Compound & Symmetry & Theory & Result \\
\hline
Mg$_3$RhGa$_2$ & Immm, orthorhombic & DFT (r2SCAN) & dip position in the reflection spectrum 440 nm; reflectivity at the dip wavelength 48 % \\
Tl$_3$PO$_3$S & P6$_3$, hexagonal & r2SCAN+rVV10 & m$_e$* in the ab plane 0.68 mₑ; electron effective mass along c 0.52 mₑ \\
ScSn$_3$ & Cmcm, orthorhombic & DFT (r2SCAN) & Fermi-level density of states g(E$_F$) in the presence of SOC 0.36 per eV per atom \\
Na$_2$HgF$_6$ & Pnnm, orthorhombic & DFT (r2SCAN) & depth of the other spin channel's band edge below the valence band maximum 0.75 eV; absolute difference between majority- and minority-spin CBM energies 4.21 eV \\
Ni$_3$Ir & C2/m, monoclinic & DFT (r2SCAN) & DOS(E$_F$) 1.02 per eV per atom \\
Ti$_2$Rh$_2$Sn & P4/mbm, tetragonal & DFT (r2SCAN) & real part of the dielectric function at 633 nm 6.1; dielectric loss factor ε″ at 633 nm wavelength 33 \\
Mg14CoFeO16 & Pmmm & hybrid DFT (HSE06) & magnitude of the largest Fe magnetic moment within atomic spheres 3.43 Bohr magnetons; magnitude of the largest Co magnetic moment within atomic spheres 2.58 Bohr magnetons \\
Ba$_2$MnTe$_2$F$_2$ & P-4m2, tetragonal & r2SCAN+rVV10 & Ba 5p orbital occupancy per atom 6.0; centre of gravity of the occupied Ba 5p states with respect to the top of the valence band -12.52 eV; Mn 3d orbital occupancy per atom 5.4; centre of gravity of the occupied Mn 3d states with respect to the top of the valence band -2.72 eV; Te 5s orbital occupancy per atom 1.8; centre of gravity of the occupied Te 5s states with respect to the top of the valence band -10.01 eV \\